Calculated properties

## Ti2Mg in C2/m
WC results
remark: doubtful: the average over energy may be far from the value at the Fermi level itself, and can even change the other way
N(E) within ~0.4 eV of E_F: 0.757 states/eV per atom

## Cr3Si-type Nb3Rh
MS-PBEl results
N(E) within ~0.4 eV of E_F: 0.854 states/eV per atom

## Ga6AsP2Sb3 in C2/m, No. 12
PBEsol+D3(BJ) results
N(E) within ~0.4 eV of E_F: 0.435 states/eV per atom

## Ir2Cu3 in C2/m, No. 12
HSE06 hybrid DFT results
N(E) within ~0.4 eV of E_F: 0.479 states/eV per atom
highest phonon frequency at q = 0 for the cell used in the calculation: 236.9 cm-1

## CaMg3Rh4N4 in I-42m
r2SCAN meta-GGA results
N(E) within ~0.4 eV of E_F: 0.369 states/eV per atom
ΔH_mix relative to CaRhN (P42/mmc) and MgRhN (P42/mmc): 1.079 meV atom⁻¹

## BaVNiSb2 in I-4m2, No. 119
vdW-DF results
N(E) within ~0.4 eV of E_F: 0.690 states/eV per atom
degree of spin polarisation around E_F: 31.74 %
maximum local spin moment: 1.816 μ_B

## Y3As2Se in C2/m, No. 12
optB88-vdW results
N(E) within ~0.4 eV of E_F: 0.295 states/eV per atom

## TiNb2Au9 in P-3m1, No. 164
rVV10 results
remark: doubtful: a missing or small moment may come from starting with too little spin, or none
N(E) within ~0.4 eV of E_F: 1.745 states/eV per atom
maximum local spin moment: 0.000 μ_B

## Hf2MoIn in Cmmm, No. 65
DFT (PBEsol) results
N(E) within ~0.4 eV of E_F: 0.576 states/eV per atom

## WPt5 in P2/m, No. 10
DFT (PBEsol) results
N(E) within ~0.4 eV of E_F: 0.882 states/eV per atom

## Hf2Ti3Ir in R-3m, No. 166
DFT (PBEsol) results
N(E) within ~0.4 eV of E_F: 1.222 states/eV per atom
highest phonon frequency at q = 0 for the cell used in the calculation: 358.8 cm-1

## LaTi2AlC in P4/mmm, No. 123
DFT (PBEsol) results
N(E) within ~0.4 eV of E_F: 0.943 states/eV per atom
highest phonon frequency at q = 0 for the cell used in the calculation: 553.4 cm-1

## Ga3AlNSb2As in Pm, No. 6
r2SCAN meta-GGA results
N(E) within ~0.4 eV of E_F: 0.100 states/eV per atom
highest phonon frequency at q = 0 for the cell used in the calculation: 523.1 cm-1
ΔH_mix relative to Ga3AlNAs3 (Pm) and Ga3AlNSb3 (Pm): -4.514 meV atom⁻¹

## WTi5C3N3 in P4mm, No. 99
DFT (PBEsol) results
N(E) within ~0.4 eV of E_F: 0.313 states/eV per atom
polycrystalline shear modulus in the Voigt-Reuss-Hill approximation: 207.4 GPa
Hill Young's modulus E_H: 506.8 GPa
c11: 576.8 GPa
c12: 222.1 GPa
c13: 128.2 GPa

## GeSn2 in P3m1, +4.5% uniaxial strain along [0001], other dimensions held
MS-PBEl results
N(E) within ~0.4 eV of E_F: 0.162 states/eV per atom

## YLu3Zr2P6 in Amm2, +1.5% biaxial strain in the (010) plane, other dimensions held
r2SCAN meta-GGA results
N(E) within ~0.4 eV of E_F: 0.262 states/eV per atom
strain energy E_s: 8.036 meV atom⁻¹
mean in-plane normal stress in the tension-positive convention: 4.045 GPa

## Sc2TiIn3 in P4/mmm
N12 results
N(E) within ~0.4 eV of E_F: 0.945 states/eV per atom
maximum local spin moment: 0.000 μ_B

## PbGe5Si2 in Pmm2, No. 25
GFN1-xTB (tight binding) results
N(E) within ~0.4 eV of E_F: 0.161 states/eV per atom

## Ca2La2Ru in P4/mmm
r2SCAN meta-GGA results
N(E) within ~0.4 eV of E_F: 0.907 states/eV per atom

## PdSn2 in Fm-3m, No. 225
SCAN+rVV10 results
remark: doubtful
N(E) within ~0.4 eV of E_F: 0.326 states/eV per atom

## Hf3VC4 in Pm-3m
r2SCAN meta-GGA results
N(E) within ~0.4 eV of E_F: 0.326 states/eV per atom
ΔH_mix relative to HfC (Fm-3m) and VC (Fm-3m): 132.7 meV atom⁻¹

## ZrAg4 in I4/m, No. 87
r2SCAN meta-GGA results
N(E) within ~0.4 eV of E_F: 0.450 states/eV per atom

## Ga6N2P3As in P3m1, No. 156, +1% biaxial strain in the (0001) plane
r2SCAN-L results
N(E) within ~0.4 eV of E_F: 0.054 states/eV per atom
strain energy E_s: 5.373 meV atom⁻¹
mean in-plane normal stress in the tension-positive convention: 2.006 GPa

## NbTi5C6 in P-3m1
r2SCAN+SOC results
N(E) within ~0.4 eV of E_F: 0.203 states/eV per atom